Task: estimate the rev-vdW-DF2 result for the PdAuIn(11-20) surface (space group R-3m) (8.8 Å thick film) (remark: doubtful: it includes the strain energy of another functional's geometry).
Answer: γ_surf 0.9 J m-2

Task: estimate the DFT-r2SCAN result for a thin (001)-oriented layer of ZrS2 (~13 Å thick).
Answer: EA 5.3 eV

Task: estimate the DFT-r2SCAN result for Y2Co2Sn (space group P2/m).
Answer: average volume per atom 21 Å^3/atom

Task: estimate the r2SCAN+rVV10 result for Pd (space group Fm-3m).
Answer: calculated band gap 0.0 eV
Experiment gives it a band gap of 0 eV (a metal, no gap).

Q: What does TM give for the Cd4ZnS4Te(100) surface (space group Imm2) (8.3 Å thick film) (remark: doubtful: it includes the strain energy of another functional's geometry)?
A: The γ_surf is 0.4 J m-2.

Task: estimate the r2SCAN+SOC result for the Y2PdGe2(100) surface (space group P4/mbm) (6.8 Å thick film) (remark: doubtful).
Answer: density of electronic states g(E) within roughly 0.2 eV on either side of the Fermi level 0.435 states/eV per atom

Task: estimate the mBEEF result for RhCu (space group I41/amd).
Answer: density of electronic states g(E) within roughly 0.2 eV on either side of the Fermi level 1.080 states/eV per atom and ⟨vF⟩ 2.458 10⁵ m/s

Task: estimate the DFT-HSE06 result for SrCaHf2Sb4 (space group P2/m).
Answer: density of electronic states g(E) within roughly 0.4 eV on either side of the Fermi level 0.157 states/eV per atom

Task: estimate the DFT (LDA) result for a V_{Nb}[0] center in Nb2WCN2 (space group P-6m2) (24-atom host supercell).
Answer: density of electronic states g(E) within roughly 0.4 eV on either side of the Fermi level 0.250 states/eV per atom

Q: What does DFT-PBEsol give for In5Ga2P6As (space group Cm)?
A: The formation energy from the elements is -0.2 eV per atom.

Task: estimate the DFT-PBEsol result for the CoPd3(100) surface (space group I4/mmm) (5.7 Å thick film).
Answer: E_vac − EF 4.9 eV

Q: What does SevenNet-0 (machine-learned potential) give for RuPdO4 (space group Cmmm)?
A: The formation energy from the elements is -0.7 eV per atom.